DFT results

1. AlMo (Cmmm), constrained to the TiMo lattice: LDA (remark: doubtful) mean density of states in a window of roughly ±0.2 eV centred on EF 0.670 states/eV per atom
2. Ti₃Cr₂N₅ (C2/m), biaxial ε∥ = -0.8%, (010) plane: rVV10 mean density of states in a window of roughly ±0.2 eV centred on EF 0.380 states/eV per atom, electron spin polarization in an energy window around EF -19.60 %, largest local spin magnetic moment μ_spin 2.069 Bohr magnetons